Simulation summary

GaSb, substitutional W impurity at the Ga site, defect charge +1, spin moment 2 μB, concentration 1·10²⁰ cm⁻³, neglecting scattering by free electrons and holes
functional: PBEsol (partly with r2SCAN force constants) + T-matrix and Boltzmann transport
remark: the same calculation in r2SCAN missed its lab check on dopants that give free carriers; leaves out scattering by the defect's spin or reorientation; the host's gap nearly or wholly closes in this functional
LTC at 300 K with the defect modelled solely by its mass difference ΔM: 17.9 W/m-K

alpha-Ga2O3 in R-3c, Mn on Ga's site, charge +1, 3 unpaired electrons, no free-carrier scattering, 1e20 defects/cm³, averaged over directions
functional: r2SCAN + T-matrix and Boltzmann transport
remark: this method missed its lab check on dopants that give free carriers; the defect's scattering is probably a little low; leaves out scattering by the defect's spin or reorientation
κ_lat at 300 K with the defect modeled as a pure force-constant perturbation: 15.8 W/m-K

InAs, substitutional Cr impurity at the In site, defect charge +1, spin moment 2 μB, concentration 1·10²⁰ cm⁻³, neglecting scattering by free electrons and holes
functional: PBEsol (partly with r2SCAN force constants) + T-matrix and Boltzmann transport
remark: the same calculation in r2SCAN missed its lab check on dopants that give free carriers; the defect's scattering is probably a little low; leaves out scattering by the defect's spin or reorientation; the host's gap nearly or wholly closes in this functional; sensitive to a small gap between the defect's levels
κ_lat at 300 K with the defect modeled as a pure force-constant perturbation: 14.8 W/m-K

3C-SiC in F-43m, substitutional Re impurity at the C site, q = +1, spin moment 2 μB, Re relaxed off-site, defect density 1e20 cm⁻³, without phonon-carrier scattering
functional: r2SCAN + T-matrix and Boltzmann transport
remark: this method missed its lab check on dopants that give free carriers; the defect's scattering is probably a little low; leaves out scattering by the defect's spin or reorientation
κ_lat at 300 K with the defect modeled as a pure force-constant perturbation: 267 W/m-K